Computed values

- Ca2MgBiSb in Cmc21: r2SCAN+rVV10 shifted to the HSE06 gap long-wavelength refractive index 3.21, ε_inf 10.3, optical constant n at 589 nm 4.10, Δn (long-wavelength limit) 0.090, birefringence at 589 nm 0.327, direct absorption onset at α = 1 μm⁻¹ 1.54 eV
- Cs4NaPu3O12 in Im-3m: r2SCAN shifted to the HSE06 gap long-wavelength refractive index 2.15, ε_inf 4.62, optical constant n at 589 nm 2.32, direct absorption onset at α = 1 μm⁻¹ 2.52 eV, calculated optical absorption onset relative to Eg 0.28 eV, direct absorption onset at α = 10 μm⁻¹ 2.76 eV
- PdZnP2O7 in Imma, no. 74: r2SCAN shifted to the HSE06 gap long-wavelength refractive index 1.89, ε_inf 3.59, optical constant n at 589 nm 1.94, Δn (long-wavelength limit) 0.111, birefringence at 589 nm 0.130, direct absorption onset at α = 1 μm⁻¹ 3.95 eV
- VIn2O5 in Cmcm, no. 63: r2SCAN+U shifted to the HSE06 gap long-wavelength refractive index 2.05, ε_inf 4.19, optical constant n at 589 nm 2.12, Δn (long-wavelength limit) 0.052, birefringence at 589 nm 0.068, Abbe number 17
- Cu2MgSnSe4 in I-42m: r2SCAN shifted to the HSE06 gap long-wavelength refractive index 2.93, ε_inf 8.59, optical constant n at 589 nm 3.14, Δn (long-wavelength limit) 0.169, birefringence at 589 nm 0.444, direct absorption onset at α = 1 μm⁻¹ 0.97 eV
- CdKGeBr5 in C2/c, no. 15: r2SCAN+rVV10 shifted to the HSE06 gap long-wavelength refractive index 2.03, ε_inf 4.13, optical constant n at 589 nm 2.14, Δn (long-wavelength limit) 0.115, birefringence at 589 nm 0.173, Abbe number 11
- LiRaLaTeO6 in F-43m: r2SCAN shifted to the HSE06 gap long-wavelength refractive index 1.96, ε_inf 3.85, optical constant n at 589 nm 1.99, Abbe number 43, direct absorption onset at α = 1 μm⁻¹ 5.26 eV, calculated optical absorption onset relative to Eg 0.10 eV
- Zn3AgTl4F12 in Im-3m, no. 229: r2SCAN shifted to the HSE06 gap long-wavelength refractive index 1.95, ε_inf 3.79, optical constant n at 589 nm 2.17, direct absorption onset at α = 1 μm⁻¹ 1.58 eV, calculated optical absorption onset relative to Eg 0.13 eV, direct absorption onset at α = 10 μm⁻¹ 2.12 eV
- Na2TlCl3 in Pmc21: r2SCAN shifted to the HSE06 gap + SOC long-wavelength refractive index 1.83, ε_inf 3.36, optical constant n at 589 nm 1.89, Δn (long-wavelength limit) 0.015, birefringence at 589 nm 0.018, Abbe number 22
- GdSiBO5 in P31, no. 144: r2SCAN shifted to the HSE06 gap long-wavelength refractive index 1.71, ε_inf 2.91, optical constant n at 589 nm 1.72, Δn (long-wavelength limit) 0.012, birefringence at 589 nm 0.013, Abbe number 91
- Cr4AlCuTe8 in F-43m, no. 216: r2SCAN+rVV10 shifted to the HSE06 gap long-wavelength refractive index 3.60, ε_inf 13.0, optical constant n at 589 nm 3.86, direct absorption onset at α = 1 μm⁻¹ 1.11 eV, calculated optical absorption onset relative to Eg 0.39 eV, direct absorption onset at α = 10 μm⁻¹ 1.57 eV
- HgLiRbS2 in I-4m2, no. 119: r2SCAN+rVV10 shifted to the HSE06 gap long-wavelength refractive index 2.27, ε_inf 5.14, optical constant n at 589 nm 2.54, Δn (long-wavelength limit) 0.034, birefringence at 589 nm 0.071, direct absorption onset at α = 1 μm⁻¹ 2.16 eV
- C10H5F3N4S in P-1, no. 2: r2SCAN+rVV10 shifted to the HSE06 gap long-wavelength refractive index 1.93, ε_inf 3.74, optical constant n at 589 nm 2.05, Δn (long-wavelength limit) 0.773, birefringence at 589 nm 0.976, direct absorption onset at α = 1 μm⁻¹ 3.27 eV
- Ta2CrO5N in P21, no. 4: r2SCAN+U shifted to the HSE06 gap long-wavelength refractive index 2.38, ε_inf 5.65, optical constant n at 589 nm 2.48, Δn (long-wavelength limit) 0.112, birefringence at 589 nm 0.116, Abbe number 17
- chromium dinitride in P-6m2, no. 187: r2SCAN shifted to the HSE06 gap long-wavelength refractive index 4.54, ε_inf 20.6, optical constant n at 589 nm 5.21, Δn (long-wavelength limit) 0.099, birefringence at 589 nm 0.774, direct absorption onset at α = 1 μm⁻¹ 0.97 eV
- Cu2Zn(SO3)2·2H2O in P21/c, no. 14: r2SCAN shifted to the HSE06 gap long-wavelength refractive index 1.78, ε_inf 3.17, optical constant n at 589 nm 1.81, Δn (long-wavelength limit) 0.074, birefringence at 589 nm 0.082, Abbe number 40
- magnesium arsenide in P42/nmc, no. 137: r2SCAN shifted to the HSE06 gap long-wavelength refractive index 2.69, ε_inf 7.24, optical constant n at 589 nm 3.02, Δn (long-wavelength limit) 0.011, birefringence at 589 nm 0.023, direct absorption onset at α = 1 μm⁻¹ 2.25 eV
- PuCrCsCl6 in C2, no. 5: r2SCAN+U+rVV10 shifted to the HSE06 gap long-wavelength refractive index 1.65, ε_inf 2.71, optical constant n at 589 nm 1.67, Δn (long-wavelength limit) 0.042, birefringence at 589 nm 0.052, Abbe number 31
- NpAc2Rb3S6 in C2/m, no. 12: r2SCAN+rVV10 shifted to the HSE06 gap long-wavelength refractive index 2.11, ε_inf 4.46, optical constant n at 589 nm 2.25, Δn (long-wavelength limit) 0.147, birefringence at 589 nm 0.248, direct absorption onset at α = 1 μm⁻¹ 2.39 eV
- silver zinc phosphate in P21/c, no. 14: r2SCAN shifted to the HSE06 gap long-wavelength refractive index 1.69, ε_inf 2.84, optical constant n at 589 nm 1.71, Δn (long-wavelength limit) 0.004, birefringence at 589 nm 0.005, Abbe number 48
- beta-silylpotassium: r2SCAN shifted to the HSE06 gap long-wavelength refractive index 1.93, ε_inf 3.71, optical constant n at 589 nm 2.05, Δn (long-wavelength limit) 0.086, birefringence at 589 nm 0.140, Abbe number 9.4
- C2H9Cl2NNiO4 in P21, no. 4: r2SCAN+U+rVV10 shifted to the HSE06 gap long-wavelength refractive index 1.66, ε_inf 2.77, optical constant n at 589 nm 1.68, Δn (long-wavelength limit) 0.032, birefringence at 589 nm 0.034, Abbe number 51
- HgFeHF6 in P1: r2SCAN+U shifted to the HSE06 gap long-wavelength refractive index 1.60, ε_inf 2.57, optical constant n at 589 nm 1.63, Δn (long-wavelength limit) 0.055, birefringence at 589 nm 0.061, Abbe number 35
- LiCu5Br12 in C2/m: r2SCAN+rVV10 shifted to the HSE06 gap long-wavelength refractive index 3.10, ε_inf 9.64, optical constant n at 589 nm 2.33, Δn (long-wavelength limit) 1.757, birefringence at 589 nm 0.549, direct absorption onset at α = 1 μm⁻¹ 0.62 eV